We ran r2SCAN+rVV10 on LiCaSnCl5 [P1, no. 1] and found that its ρ is 2.56 g/cm³, its E_compound − E_competing phases is 83 meV atom⁻¹ and its cohesive energy per atom is 3.69 eV atom⁻¹. When TiGe [Pnma, no. 62] is calculated with DFT-r2SCAN, the ρ is 6.27 g/cm³, the E_compound − E_competing phases is 36 meV atom⁻¹, the cohesive energy per atom is 4.90 eV atom⁻¹ and the electronic DOS g(E_F) is 0.22 per eV per atom. Measurements on TiGe (orthorhombic, Pmm2) find a density of 5.86 g/cm³. When HfZr2TiHg4 [P4/mmm, no. 123] is calculated with DFT-PBEsol, the ρ is 12.71 g/cm³, the E_compound − E_competing phases is 10 meV atom⁻¹ and the electronic DOS g(E_F) is 0.84 per eV per atom. We ran r2SCAN+rVV10 on NaAl3(N3)N3 [Pmn21, no. 31] and found that its ρ is 2.80 g/cm³, its E_compound − E_competing phases is 137 meV atom⁻¹ and its cohesive energy per atom is 5.05 eV atom⁻¹. When CuGa [P-6m2, no. 187] is calculated with r2SCAN+rVV10, the ρ is 8.28 g/cm³, the E_compound − E_competing phases is 100 meV atom⁻¹, the cohesive energy per atom is 3.60 eV atom⁻¹ and the electronic DOS g(E_F) is 0.22 per eV per atom. When LiCr(SeO3)2 [P3, no. 143] is calculated with r2SCAN+U, the ρ is 4.01 g/cm³. When trigonal trimagnesium diarsenide is calculated with r2SCAN+rVV10, the ρ is 3.52 g/cm³, the E_compound − E_competing phases is 20 meV atom⁻¹ and the cohesive energy per atom is 3.07 eV atom⁻¹. In the lab, Mg3As2 (D5_3, Ia-3) shows a density of 3.165 g/cm³. When CdInGaGeN4 [P21] is calculated with DFT-r2SCAN, the ρ is 6.69 g/cm³ and the cohesive energy per atom is 3.90 eV atom⁻¹.